Barium on the calcium site (Ba_Ca) in Sr₂CaTaO₆ (space group P2₁/c, No. 14) (substitution level 1/4) was studied in vdW-DF-cx, where its density of electronic states g(E) within roughly 0.4 eV on either side of the Fermi level equals 0.773 states/eV per atom.

Within DFT-PBEsol, a neutral Fe vacancy in FeCr2O4 (space group Cmcm) (42-atom cell) (remark: doubtful: the moment doesn't fit the electron count, so bands are partly filled on this k-mesh) is found to have a density of electronic states g(E) within roughly 0.4 eV on either side of the Fermi level of 0.377 states/eV per atom, a spin polarization around the Fermi energy of -13.70 %, a net spin magnetisation per cell of 3.328 μ_B and a maximum site-projected spin moment of 3.461 μ_B.

MoVS3Se (space group Pmm2) was studied in vdW-DF3-opt1, where its density of electronic states g(E) within roughly 0.4 eV on either side of the Fermi level equals 0.554 states/eV per atom.

Ti₆CSb₂ (space group P6̄2m, No. 189) was studied in DFT (LDA), where its density of electronic states g(E) within roughly 0.4 eV on either side of the Fermi level equals 0.916 states/eV per atom.

Within SCAN+rVV10, TaNb₂WS₈ (space group Pmm2, No. 25) is found to have a density of electronic states g(E) within roughly 0.4 eV on either side of the Fermi level of 0.500 states/eV per atom.

Li substituting for Pd (next to 3 In and 9 Pd) in Pd2CuIn (space group P3m1) (12.5% Li) was studied in r2SCAN+SOC, where its density of electronic states g(E) within roughly 0.4 eV on either side of the Fermi level equals 0.454 states/eV per atom.

A neutral vacant carbon site (Va_C) (site 2 of 2) in Zr₅C₄N (space group Immm, No. 71) (supercell size: 30 atoms) was studied in r2SCAN+SOC, where its density of electronic states g(E) within roughly 0.4 eV on either side of the Fermi level equals 0.198 states/eV per atom.

Cu₃Al (space group I4/mmm, No. 139) was studied in DFT-HSE06, where its density of electronic states g(E) within roughly 0.4 eV on either side of the Fermi level equals 0.245 states/eV per atom.

Copper on the nickel site (Cu_Ni) in PdNi₂Ge₄ (space group R3̄m, No. 166) (substitution level 1/8) was studied in r2SCAN+SOC, where its density of electronic states g(E) within roughly 0.4 eV on either side of the Fermi level equals 0.337 states/eV per atom.

Within HISS, cadmium on the gold site (Cd_Au) in LaAu₂ZnAl₂ (space group C2/m, No. 12) (substitution level 1/8) is found to have a density of electronic states g(E) within roughly 0.4 eV on either side of the Fermi level of 0.351 states/eV per atom.

NiAs-type ScTe was studied in DFT-r2SCAN, where its density of electronic states g(E) within roughly 0.4 eV on either side of the Fermi level equals 0.752 states/eV per atom.

Within r2SCAN+SOC, Ti₃Sn (space group Pm3̄n, No. 223) is found to have a density of electronic states g(E) within roughly 0.4 eV on either side of the Fermi level of 1.435 states/eV per atom.

Neutral zinc on the germanium site (Zn_Ge) in Ag₂ZnGeTe₄ (space group I4̄2m, No. 121) (supercell size: 32 atoms) was studied in r2SCAN+SOC, where its density of electronic states g(E) within roughly 0.4 eV on either side of the Fermi level equals 0.314 states/eV per atom.

Within r2SCAN-L, MgZr₂As₂ (space group P4/mbm, No. 127) is found to have a density of electronic states g(E) within roughly 0.4 eV on either side of the Fermi level of 0.499 states/eV per atom.

Sc₂HfN₃ (space group P3̄m1, No. 164) was studied in DFT-r2SCAN, where its density of electronic states g(E) within roughly 0.4 eV on either side of the Fermi level equals 0.174 states/eV per atom.

Within DFT-PBEsol, Lu₂Pt₁₀AsP (space group I4/mmm, No. 139) is found to have a density of electronic states g(E) within roughly 0.4 eV on either side of the Fermi level of 0.245 states/eV per atom and a ΔH_mix relative to LuPt₅As (P4/mmm) and LuPt₅P (P4/mmm) of 3.653 meV/atom.

Within r2SCAN+rVV10, Nb₃Ni (space group Pm3̄n, No. 223) is found to have a density of electronic states g(E) within roughly 0.4 eV on either side of the Fermi level of 1.085 states/eV per atom.

Within SG4, Nb2C (space group Pnnm) is found to have a density of electronic states g(E) within roughly 0.4 eV on either side of the Fermi level of 0.475 states/eV per atom.

Silicon on the bismuth site (Si_Bi) in Ag₂SnBiTe₄ (space group P2/m, No. 10) (substitution level 1/4) was studied in HISS (remark: doubtful), where its density of electronic states g(E) within roughly 0.4 eV on either side of the Fermi level equals 0.220 states/eV per atom.

Within DFT-PBEsol, a neutral vacant gold site (Va_Au) (next to 8 Au and 4 Nb) in NbAu₄Ag (space group P4/mmm, No. 123) (supercell size: 24 atoms) is found to have a density of electronic states g(E) within roughly 0.4 eV on either side of the Fermi level of 0.534 states/eV per atom.

Nickel on the iridium site (Ni_Ir) in ZrIrP (space group P31m, No. 157) (substitution level 1/9) was studied in HSEsol, where its density of electronic states g(E) within roughly 0.4 eV on either side of the Fermi level equals 0.370 states/eV per atom.

Nb10C7 (space group C2/m) was studied in DFT-r2SCAN, where its density of electronic states g(E) within roughly 0.4 eV on either side of the Fermi level equals 0.413 states/eV per atom.

Within DFT (LDA), Ca8PdAu5 (space group I-4) is found to have a density of electronic states g(E) within roughly 0.4 eV on either side of the Fermi level of 0.519 states/eV per atom.

Ca₂La₂InSnGe₄ (space group P2/m, No. 10) was studied in DFT-PBEsol, where its density of electronic states g(E) within roughly 0.4 eV on either side of the Fermi level equals 0.392 states/eV per atom and its ΔH_mix relative to La₄InSnGe₄ (P4/m) and Ca₄InSnGe₄ (P4/m) equals -15.75 meV/atom.